## W$_2$S$_3$Te (P2/m, no. 10), ultrathin sheet, 3 layers
r2SCAN+D3(BJ)-ATM+SOC results
remark: doubtful
ionization potential: 4.4 eV

## PbCdZn$_2$Se$_4$(100) surface (I$\bar{4}$, no. 82), 9.2 Å film
HSE06 results
ionization potential: 6.1 eV

## Ca6S5 (C2/m), (010) surface, 6.0 Å film
WC results
ionization potential: 3.5 eV

## Cd$_6$S$_2$Se$_3$Te(10$\bar{1}$0) surface (P31m, no. 157), 12.9 Å film
r²SCAN results
ionization potential: 6.0 eV

## SiSbTe3 (R-3), sheet, 4 layers
HSE06+D3 results
ionization potential: 5.0 eV

## ScInS$_3$, point defect Y$_\text{Sc}$ in a sheet, 1 in 4
r²SCAN results
remark: doubtful
ionization potential: 6.8 eV

## V$_3$PO$_7$, (11$\bar{2}$0) thin film, about 8 Å thick (on the ordered crystal's own axes), with Ti for the outermost V
HISS results
ionization potential: 7.7 eV

## CsTlO$_2$(11$\bar{2}$0) surface (R$\bar{3}$m, no. 166), 5.3 Å film
MVS results
ionization potential: 4.2 eV

## Cs$_2$CdAsH(100) surface (P2$_1$/m, no. 11), 14.5 Å film
PBEsol results
ionization potential: 2.3 eV

## LaInOSe$_2$(100) surface (P4/nmm, no. 129), 4.1 Å film
PBEsol+D3(BJ) results
ionization potential: 5.2 eV

## Bi$_2$Sb$_3$GaTe$_9$ (Cm, no. 8), ultrathin sheet, 2 layers
r2SCAN+D3(BJ) results
remark: doubtful
ionization potential: 5.1 eV

## CdHgSSe (P3m1), (11-20) surface, 4.2 Å film
LDA results
ionization potential: 5.9 eV

## antimony trisulfide (Sb$_2$S$_3$) (P2$_1$/c, no. 14), ultrathin sheet, 4 layers
HSE06+D3 results
ionization potential: 6.2 eV

## AgSbS(100) surface (Pnma, no. 62), 18.5 Å film
HSE06 results
ionization potential: 5.1 eV

## Ca2PbSnO6, (010) film, about 12 Å thick (on the ordered crystal's own axes)
HSE12 results
ionization potential: 7.5 eV

## Ge2AlTaO6 (R3), sheet, 2 layers
rev-vdW-DF2 results
remark: doubtful
ionization potential: 5.7 eV

## Cd$_5$OS$_4$(100) surface (I$\bar{4}$m2, no. 119), 4.1 Å film
HISS results
remark: doubtful: the cells may differ in a second way, such as a distortion that only some of them made, so their differences needn't come from the stated change
ionization potential: 6.5 eV

## Ag$_2$Zn$_2$TeO$_6$(010) surface (C2/m, no. 12), 4.6 Å film
r2SCAN+D3(BJ) results
ionization potential: 5.4 eV

## BaMgAsH(100) surface (P4/nmm, no. 129), 11.0 Å film
BEEF-vdW results
ionization potential: 4.0 eV

## PbCdSe$_2$(10$\bar{1}$0) surface (P6$_3$mc, no. 186), 7.3 Å film
rev-vdW-DF2 results
ionization potential: 5.5 eV

## HfZrSn$_2$S$_8$(100) surface (I$\bar{4}$m2, no. 119), 12.5 Å film
r²SCAN results
ionization potential: 6.3 eV

## KCd$_2$Zn$_2$As$_3$(11$\bar{2}$0) surface (R$\bar{3}$m, no. 166), 10.5 Å film
PBEsol results
ionization potential: 3.9 eV

## barium trisulfide (BaS$_3$) (Aea2, no. 41), (100) slab, 3.4 Å film
r²SCAN results
ionization potential: 4.3 eV

## tin disulfide (SnS$_2$), ultrathin sheet
r²SCAN results
ionization potential: 7.1 eV

## In$_2$Ga$_2$S$_3$Se$_3$(100) surface (C2, no. 5), 4.8 Å film
r²SCAN results
ionization potential: 6.1 eV

## Zr2S3Se, sheet
PBEsol results
ionization potential: 6.0 eV

## Ca2PbBr6, S substituting for Br (next to 1 Ca and 2 Pb) in a sheet, 1 in 18
r²SCAN results
ionization potential: 6.9 eV

## La$_2$NiTiO$_6$(010) surface (P2$_1$/c, no. 14), 8.3 Å film
HSE06 results
ionization potential: 6.4 eV

## mercury sulfide (HgS) (Pmmn, no. 59), (100) slab, 8.4 Å film
HSE06 results
ionization potential: 6.3 eV
measured: HgS (phase not stated): ionisation energy 5.9 eV (photoelectric threshold)

## orthorhombic zinc tin nitride(100) surface (Pna2$_1$, no. 33), 8.8 Å film
PBEsol results
ionization potential: 5.1 eV

## cuprous oxide (Cu$_2$O) (Cmcm, no. 63), (100) slab, 5.5 Å film
r²SCAN results
ionization potential: 4.7 eV
measured: Cu2O (Pn-3m): ionisation energy 5.4 eV

## Mn2NiO8, Fe substituting for Mn in a sheet, 1 in 6
PBEsol results
remark: doubtful
ionization potential: 7.5 eV